First-principles data

compound  symmetry  system  functional  remark  result
Co  P6₃/mmc, no. 194  open step along [1-100] on the (0001) surface, 1 ML high, unreconstructed  LDA on rescaled PBEsol geometries  the same calculation in r2SCAN+rVV10 missed its lab check  normalised step energy per length, relative to the alternating close-packed A and B steps 1.11; isolated-step energy per unit length (extrapolated from terrace widths of 2.5 to 6.1 Å) 228.4 meV/Å
Ni  Fm3̄m, no. 225  A step (close-packed, with a square microfacet) on the (111) surface, 1 ML high, unreconstructed  PBEsol  the same calculation in r2SCAN+rVV10 missed its lab check  step energy per unit length relative to that of the close-packed B step (triangular microfacet), as a ratio 1.07; isolated-step energy per unit length (extrapolated from terrace widths of 5.7 to 12.0 Å) 180.3 meV/Å
Cu  Fm-3m  step along [001] on the (110) surface, unreconstructed, one layer high  LDA on rescaled PBEsol geometries  the same calculation in r2SCAN+rVV10 missed its lab check; not converged with the slab's thickness or the k-mesh; sensitive to numerical error, as the lowest step costs so little  step line energy normalised by that of a step running along [11̄0] 13.69